Simulation summary

Q: What does DFT (PBEsol) give for the (100) surface of Mg2Zn3S5 (Imm2) (3.9 Å film)?
A: The conduction band minimum below the vacuum level is 3.24 eV.

Q: What does r2SCAN meta-GGA give for the Cd2Zn3STe4(11-20) surface (R3m) (4.3 Å film)?
A: The conduction band minimum below the vacuum level is 3.07 eV.

Task: estimate the DFT (PBEsol) result for the BiSO3F(100) surface (P21/m) (9.1 Å film).
Answer: conduction band minimum below the vacuum level 3.11 eV

Q: What does r2SCAN+D3(BJ)-ATM give for the (001) surface of Cu2ZrS3 (C2/m) (12.8 Å film)?
A: The conduction band minimum below the vacuum level is 4.15 eV.

Task: estimate the r2SCAN+SOC result for the (11-20) surface of Ga4N3P (R3m) (8.3 Å film).
Answer: conduction band minimum below the vacuum level 4.24 eV

Q: What does TASK give for the (100) surface of Mg2AgGaS4 (I-42m) (8.5 Å film)?
A: The conduction band minimum below the vacuum level is 3.72 eV.

Q: What does r2SCAN+D3(BJ) give for a sheet of Bi2Sb4Se4Te5 (Cm) (2 layers) (remark: doubtful)?
A: The conduction band minimum below the vacuum level is 4.47 eV.

Task: estimate the EV93 result for a freestanding sheet of WMoS3Se (Cm) (1 layer) (remark: doubtful).
Answer: conduction band minimum below the vacuum level 3.83 eV

Q: What does DFT-LDA give for the (0001) surface of BiF3 (P-3c1) (3.6 Å film)?
A: The conduction band minimum below the vacuum level is 5.28 eV.

Q: What does rVV10 give for a sheet of InSbS2Se (P21/m) (2 layers)?
A: The conduction band minimum below the vacuum level is 4.55 eV.

Q: What does HSE12+SOC give for the LiTlZnSe2(010) surface (C2/m) (4.1 Å film)?
A: The conduction band minimum below the vacuum level is 2.52 eV.

Task: estimate the HSE06 hybrid DFT result for the LaBiO4(001) surface (C2/c) (10.3 Å film).
Answer: conduction band minimum below the vacuum level 4.40 eV